Computed values

| formula | symmetry | functional | remark | mean electron effective mass [m_e] |
|---|---|---|---|---|
| potassium oxide | Pnma | r²SCAN | - | 0.40 |
| Mg2Ge2Sb3P | C2 | HSE | doubtful | 0.11 |